{"compound": "loss of one H⁺ and 2 H2O from [Zr(H3SiO4)(OH)(H2O)6]²⁺ to give [Zr(H3SiO4)(OH)2(H2O)3]⁺ in aqueous solution", "system": "ligand, in any protonation state: silicate", "method": "LC-ωPBE-D3(BJ)/SMD//B3LYP-D4 with no outer waters and a literature proton hydration energy", "remark": "the same calculation in ωB97M-V/SMD missed its lab check; the method's mean absolute error on like measurements is 4.1 log units", "pKa at 25 °C": -5.4}
{"compound": "reaction [Fe(C2H6O7P2)(H2O)4](aq) ⇌ [Fe(C2H5O7P2)(H2O)4]⁻(aq) + H⁺(aq)", "system": "ligand, in any protonation state: 1-hydroxyethane-1,1-diphosphonate", "method": "ωB97M-V/C-PCM//B3LYP-D4 with no outer waters and a literature proton hydration energy", "remark": "the same calculation in ωB97M-V/SMD missed its lab check", "pKa at 25 °C": 7.0}
{"compound": "solution-phase equilibrium [Fe(C10H12N2O8)(H2O)]⁻ ⇄ [Fe(C10H12N2O8)(OH)]²⁻ + H⁺ (solvent: water)", "system": "ligand, in any protonation state: ethylenediaminetetraacetate", "method": "LC-ωPBE-D3(BJ)/SMD//B3LYP-D4 with no outer waters and a literature proton hydration energy", "remark": "the same calculation in ωB97M-V/SMD missed its lab check; the method's mean absolute error on like measurements is 4.1 log units", "pKa at 25 °C": 14.2}
{"compound": "solution-phase equilibrium [AsO2(C2H3O2)(OH)]⁻ ⇄ [AsO3(C2H3O2)]²⁻ + H⁺ (solvent: water)", "system": "ligand, in any protonation state: acetate", "method": "r2SCAN-D4/SMD//B3LYP-D4 with no outer waters and a literature proton hydration energy", "remark": "the same calculation in ωB97M-V/SMD missed its lab check; the method's mean absolute error on like measurements is 4.0 log units", "pKa at 25 °C": 12.7}
{"compound": "reaction [Ge(H2PO4)2(OH)2(H2O)](aq) ⇌ [Ge(H2PO4)2(OH)3]⁻(aq) + H⁺(aq)", "system": "ligand, in any protonation state: phosphate", "method": "PBE0-D3(BJ)/SMD//B3LYP-D4 with no outer waters and a literature proton hydration energy", "remark": "the same calculation in ωB97M-V/SMD missed its lab check; the method's mean absolute error on like measurements is 4.1 log units", "pKa at 25 °C": -1.9}
{"compound": "the aqueous equilibrium [Sc(NH2OH)(H2O)6]³⁺ ⇌ [Sc(NH2O)(H2O)5]²⁺ + H2O + H⁺", "system": "ligand, in any protonation state: hydroxylamine", "method": "ωB97M-V/C-PCM//B3LYP-D4 with no outer waters and a literature proton hydration energy", "remark": "the same calculation in ωB97M-V/SMD missed its lab check", "pKa at 25 °C": -8.8}
{"compound": "aqueous-phase process [Mn(C2H3O2)(H2O)4]⁺ + H2O → [Mn(C2H3O2)(OH)(H2O)4] + H⁺", "system": "ligand, in any protonation state: acetate", "method": "ωB97M-V/C-PCM//B3LYP-D4 with no outer waters and a literature proton hydration energy", "remark": "the same calculation in ωB97M-V/SMD missed its lab check", "pKa at 25 °C": 10.3}
{"compound": "reaction [Y(C4H5O6)(H2O)6]²⁺ ⇌ [Y(C4H4O6)(H2O)5]⁺ + H2O + H⁺ in aqueous solution", "system": "ligand, in any protonation state: L-tartrate", "method": "r2SCAN-D4/SMD//B3LYP-D4 with no outer waters and a literature proton hydration energy", "remark": "the same calculation in ωB97M-V/SMD missed its lab check; the method's mean absolute error on like measurements is 4.0 log units", "pKa at 25 °C": 0.4}
{"compound": "the aqueous equilibrium [Cr(C2H7O7P2)(H2O)5]²⁺ ⇌ [Cr(C2H6O7P2)(H2O)4]⁺ + H2O + H⁺", "system": "ligand, in any protonation state: 1-hydroxyethane-1,1-diphosphonate", "method": "ωB97M-V/SMD//B3LYP-D4 with 12 explicit outer waters", "remark": "this method missed its lab check; the method's mean absolute error on like measurements is 1.6 log units", "pKa at 25 °C": -2.7, "standard Gibbs energy of reaction at 25 °C [kJ/mol]": -15.3}
{"compound": "[Cr(CH3N5)(OH)(H2O)4]²⁺(aq) ⇌ [Cr(CH3N5)(OH)2(H2O)3]⁺(aq) + H⁺(aq)", "system": "ligand, in any protonation state: 5-aminotetrazolate", "method": "ωB97M-V/C-PCM//B3LYP-D4 with no outer waters and a literature proton hydration energy", "remark": "the same calculation in ωB97M-V/SMD missed its lab check", "pKa at 25 °C": -2.0}
{"compound": "solution-phase equilibrium [Mg(C2H5O7P2)(H2O)4]⁻ ⇄ [Mg(C2H4O7P2)(H2O)4]²⁻ + H⁺ (solvent: water)", "system": "ligand, in any protonation state: 1-hydroxyethane-1,1-diphosphonate", "method": "ωB97M-V/SMD//B3LYP-D4 with 12 explicit outer waters", "remark": "this method missed its lab check; the method's mean absolute error on like measurements is 1.6 log units", "pKa at 25 °C": 7.9, "standard Gibbs energy of reaction at 25 °C [kJ/mol]": 45.3}
{"compound": "[Pd(C2H7NO)(H2O)2]²⁺(aq) ⇌ [Pd(C2H6NO)(H2O)2]⁺(aq) + H⁺(aq)", "system": "ligand, in any protonation state: ethanolamine", "method": "ωB97M-V/SMD//B3LYP-D4 with 12 explicit outer waters", "remark": "this method missed its lab check; the method's mean absolute error on like measurements is 1.6 log units", "pKa at 25 °C": 0.6, "standard Gibbs energy of reaction at 25 °C [kJ/mol]": 3.4}
{"compound": "reaction [TiO(C4H6O6)(H2O)4]²⁺ ⇌ [Ti(C4H5O6)(OH)2(H2O)2]⁺ + H2O + H⁺ in aqueous solution", "system": "ligand, in any protonation state: L-tartrate", "method": "PBE0-D3(BJ)/SMD//B3LYP-D4 with 12 explicit outer waters", "remark": "the same calculation in ωB97M-V/SMD missed its lab check; the method's mean absolute error on like measurements is 2.2 log units", "pKa at 25 °C": -3.3}
{"compound": "aqueous-phase conversion of [Ru(H2PO4)2(H2O)4]⁺ to [Ru(H2PO4)2(OH)(H2O)3] with release of H⁺", "system": "ligand, in any protonation state: phosphate", "method": "PBE0-D3(BJ)/SMD//B3LYP-D4 with 12 explicit outer waters", "remark": "the same calculation in ωB97M-V/SMD missed its lab check; the method's mean absolute error on like measurements is 2.2 log units", "pKa at 25 °C": 4.8}
{"compound": "aqueous-phase process [Ca(C2H4NO2)(H2O)5]⁺ + H2O → [Ca(C2H4NO2)(OH)(H2O)5] + H⁺", "system": "ligand, in any protonation state: glycinate", "method": "LC-ωPBE-D3(BJ)/SMD//B3LYP-D4 with no outer waters and a literature proton hydration energy", "remark": "the same calculation in ωB97M-V/SMD missed its lab check; the method's mean absolute error on like measurements is 4.1 log units", "pKa at 25 °C": 19.2}
{"compound": "aqueous equilibrium [Ba(C6H5O7)(H2O)5]⁻ + 2 H2O ⇌ [Ba(C6H5O7)(OH)(H2O)6]²⁻ + H⁺", "system": "ligand, in any protonation state: citrate", "method": "ωB97M-V/SMD//B3LYP-D4 with no outer waters and a literature proton hydration energy", "remark": "this method missed its lab check; the method's mean absolute error on like measurements is 4.1 log units", "pKa at 25 °C": 20.3, "standard Gibbs energy of reaction at 25 °C [kJ/mol]": 116.0}